DFT results

Compound & Symmetry & System & Method & Change in cell volume [%] \\
\hline
ilmenite MgTiO3 & - & at p = 10 GPa & PBEsol & -5.050 \\
stishovite (SiO2) & No. 136 & at p = 4 GPa & PBEsol & -1.334 \\
stannite-type Cu2CdSiTe4 & - & at p = 4 GPa & PBEsol & -5.903 \\
GeSb2Se4 & I-4m2 & at 0.5 GPa & PBEsol & -0.848 \\
tetragonal B12PbSn & No. 123 & at p = 6 GPa & PBE & -3.635 \\
tetragonal ScTaO4 & No. 115 & at p = 9 GPa & PBEsol & -4.103 \\
tetragonal HfNb2N3 & No. 123 & at p = 6 GPa & r2SCAN & -1.868 \\
tetragonal Ta3VS10 & No. 99 & at p = 3 GPa & PBE & -5.946 \\
In2Ga3P5 & R3m & at 4 GPa & PBEsol & -4.652 \\
hexagonal MoSbBr & No. 187 & at p = 2 GPa & PBE+D3(BJ) & -3.607 \\
hexagonal MoReSe4 & No. 187 & at p = 6 GPa & PBE+D3(BJ) & -8.036 \\
hexagonal Fe2SnSi & No. 187 & at p = 9 GPa & PBEsol & -4.812 \\
rhombohedral Pb2SeTe & No. 166 & at p = 1 GPa & PBEsol & -1.932 \\
rhombohedral Sn2Si3C4Ge & No. 160 & at p = 4.5 GPa & rev-vdW-DF2 & -4.541 \\
trigonal Ta3Re7 & No. 156 & at p = 2 GPa & PBEsol & -0.622 \\
trigonal GaAlNP & No. 156 & at p = 6 GPa & PBEsol & -4.841 \\
rhombohedral Si2C3 & No. 160 & at p = 3 GPa & PBEsol & -1.650 \\
tetragonal Hf3TiS8 & No. 121 & at p = 9 GPa & PBEsol & -7.453 \\
HfGeO4 & P-4m2 & at 8 GPa & PBE & -4.880 \\
ZrSiSe4 & P-4m2 & at 4 GPa & PBEsol & -4.981 \\
ZnSc2SiO6 & I4/m & at 8 GPa & LDA & -3.573 \\
hexagonal HfV4C3 & No. 194 & at p = 2.5 GPa & r2SCAN & -1.110 \\
tetragonal Pb2BiTaO6 & No. 123 & at p = 3 GPa & PBE & -2.618 \\
tetragonal LuNbO4 & No. 115 & at p = 8 GPa & r2SCAN & -3.841 \\